optB86b-vdW on r2SCAN geometries run on NbSi₂ [P6₂22], point defect V(Si)×, rich limits set by the pure elements or spontaneous vacancies, ignoring other compounds (remark: not checked against measurements) finished: E_f (Nb-rich) = 1.63 eV, E_f (Si-rich) = 2.43 eV
r2SCAN+rVV10 run on Ga DB (Sb_2O back-bonded) near Al₂O₃/GaSb(001) with Ga termination, 0.2 Å into the GaSb from interface 1, the upper cation-terminated (001) face of GaSb against Al2O3, total charge 0, reaction: Ga• + H2O → Ga-OH + H (remark: one path at one site in one model; more than one step, with one saddle converged; the released atom ends up bonded, not free; the products have a lower arrangement; not checked against measurements) finished: activation energy of the reverse reaction = 0.83 eV
r2SCAN+rVV10//rev-vdW-DF2 run on reaction Al(hfac)(CH3)2* → Al(hfac)(CH3)* + CH3* on Al/Cu-terminated θ-CuAl2(101), hfac: hexafluoroacetylacetonate (remark: this method puts whole depositions too far uphill) finished: ΔE_rxn (species adsorbed separately) = -0.44 eV
HSE06 run on C [Fd-3m], S on C's site next to S on C's site, charge +1, spin 1/2, about C2h symmetry, nucleus: C with 4 C at 1.54 to 1.58 Å, 2.62 Å from the atom with the most spin, mean of 4 alike finished: smallest-magnitude principal component of the carbon-13 HFC tensor = 6.92 MHz, A(¹³C) principal value (second largest in magnitude) = 7.75 MHz, A(¹³C) principal value (largest in magnitude) = 8.94 MHz, core contribution to A_iso(¹³C) = 0.44 MHz
PBEsol ΔSCF on r2SCAN geometries run on monoclinic Ga₂O₃, Mg(Ga)-Sn(Ga) associate, charge 0, on the Ga site with 6 O at 1.94 to 2.07 Å, atom: Mg with 6 O at 1.99 to 2.17 Å, part of the defect (remark: such values missed their lab check, which had only other elements; the frozen core may make Mg's shifts 10 to 20% too large) finished: ΔE_B(Mg 2p) relative to Mg_Ga (q = -1) = 0.43 eV
r2SCAN ΔSCF on r2SCAN+rVV10 geometries run on HfO₂ (amorphous, 6.7 surface F per nm²), Cl atom (bonded to Ti; Cl-Ti 2.20 Å) of intact adsorbed TiCl4, coverage 0.84 per nm² (remark: its lab check passed, but had no case like this; one small patch, and a learned potential made the glass; the surface is metastable, as it has a lower form; a bond of the surface opens) finished: BE(Cl 2p3/2) relative to E_vac of the surface prior to adsorption (single-line experimental calibration) = 203.69 eV
r2SCAN+rVV10 run on free-standing monolayer h-BN with a triangular 16-atom hole (ten B and six N) whose 12 rim atoms are replaced by O, in a periodic sheet of 112 atoms finished: calculated gap between the filled and empty levels at Γ = 5.56 eV
r2SCAN ΔSCF on r2SCAN+rVV10 geometries run on hydroxylated (111) surface of bixbyite-type Y₂O₃ with a bridging OH coverage of 3.1 nm⁻², surface Y atom (bonded to 5 O, and to Cl of the adsorbate; 1.5 Å below the adsorbate-free surface's top heavy atom) beside reacted MoO2Cl2 (split into ClMoO2 (on O and Y) and Cl (on Y)), coverage 0.52 per nm² (remark: its lab check passed, but had no case like this; its calibration, in a metal, may not carry over; other products may be lower; less sure for a transition metal in a compound) finished: BE(Y 3d5/2) relative to E_vac of the surface prior to adsorption (single-line experimental calibration) = 160.41 eV
r2SCAN + harmonic transition-state theory run on TiSi [Pnma], Ar migration by the interstitial mechanism, in the fastest direction, along [010] (remark: not checked against measurements; the small cell strains the interstitial, raising its energy; the small cell strains the saddle, raising its energy; the barrier for three-dimensional diffusion is at rougher settings; one hop wasn't confirmed by a DFT saddle, so a barrier may be higher; most of the impurity would be trapped at vacancies, so a measured diffusivity would be lower) finished: log₁₀[D(100 °C)/(m² s⁻¹)] = -24.9, log₁₀[D(400 °C)/(m² s⁻¹)] = -16.6, log₁₀[D(800 °C)/(m² s⁻¹)] = -12.7, activation energy for diffusion from the Arrhenius slope at 400 °C = 1.38 eV, log₁₀ of the diffusivity prefactor in m²/s at 400 °C = -6.3
r2SCAN run on substitutional Ta on Al sites at the Σ3 (111)[11̄0] STGB in CsCl-structured RuAl, 3.24 solute atoms per nm² (remark: the solute's site lies off the boundary plane) finished: closest Ta-Ru approach = 2.59 Å, closest Ta-Al approach = 3.02 Å, q_Bader(Ta solute) = 1.38 e, increase in normal expansion over the pure, solute-free grain boundary = 0.12 Å
r2SCAN run on amorphous In2O3, In atom (bonded to 6 O; to 5 O without the defect; 2.54 Å from the defect) at interstitial H (charge -1; as a hydroxyl; nearest metals In at 2.4 Å, In at 2.5 Å, In at 2.7 Å, In at 2.9 Å and In at 2.9 Å) (remark: not checked against measurements; a learned potential made the glass; it may ionize in a larger cell; metals trap two of the electrons, and in HSE06 such forms are almost never as stable as charge +1; includes a lasting rearrangement of the glass; without the cell's charged background, about 0.2 eV higher per unit of positive charge; with the core hole its sign may differ) finished: In 1s binding energy shift in the initial-state approximation, relative to the In mean in the pristine film = 0.35 eV, In 1s BE shift (initial state only, same atom, defective minus pristine) = 0.04 eV
HSE06 run on near-interfacial V_O in an amorphous La₂O₃/SiO₂ bilayer, both layers amorphous, 0.5 Å into the amorphous La2O3 from interface 1, at a site bonded to 2 La + 1 Si (remark: one site in one model; a nearby site is lower; a lower state of another sort isn't counted; not converged with the cell's size; a lower structure may be missing; this method missed its lab check; includes rebonding) finished: vertical transition level relative to the a-La₂O₃ valence band maximum, q = +2 → +1 = 3.91 eV, Franck-Condon relaxation energy in charge state +1 after the vertical transition from +2 = 2.72 eV, vertical transition level relative to the a-La₂O₃ valence band maximum, q = +1 → +2 = 1.29 eV, configuration coordinate displacement ΔQ for the +2/+1 transition = 16.5 amu^½ Å
HSE06 on r2SCAN geometries run on amorphous In-Ga-Zn-O (In:Ga:Zn = 2:3:1), Ga atom (bonded to 4 O; 3.60 Å from the defect) at interstitial H (charge -1; as H on metal; nearest metals In at 1.7 Å, In at 3.0 Å, Ga at 3.1 Å, Ga at 3.3 Å and Ga at 3.6 Å) (remark: such values missed their lab check; a learned potential made the glass; usually not the lowest form at this charge) finished: quadrupole interaction constant C_Q of the ⁷¹Ga nucleus = -8.2 MHz
r2SCAN+rVV10 run on uncovered MgO (100) crystal face, etch step COF2(g) → COF (on 1 Mg and 1 O) + F (on 2 Mg), with the surface's Mg-O parted (COF2 breaking its C-F bond), 1.41 nm² cell (remark: the saddle covers only a later part of the step; the saddle may be that of another motion) finished: fluorine–carbon separation in the transition state for the bond that breaks = 3.29 Å
PBEsol on rescaled r2SCAN geometries run on Cu [Fm-3m], Mn-Ti pair (Mn on Cu's site and Ti on Cu's site), 108-site supercell, 3.56 Å apart, on lattice sites 3.57 Å apart, sharing 4 host neighbours (remark: the same calculation in r2SCAN missed its lab check on indium's pairs in Cu and Ag) finished: binding energy of the complex (positive if association is favoured) = 0.034 eV
rev-vdW-DF2 run on Ru(0001) covered by a quarter monolayer of hcp-hollow O in a (2×2) structure, band of the C-H stretch of CH3 bonded to Al and Ru (the higher in wavenumber of 2 such; one mode per cell) at the reacting site after the step AlMe3 → AlMe2* + Me*, 1.0 nm² cell (remark: the product may have lower forms) finished: average length of the stretching bonds = 1.107 Å